As1 Ca2 Na1 O1 (P4/mmm) by MACE-MPA-0+D3(BJ) (machine-learned potential) -> lowest q = 0 optical phonon frequency ν<sub>opt</sub> (minus sign if imaginary) 90.10 cm^-1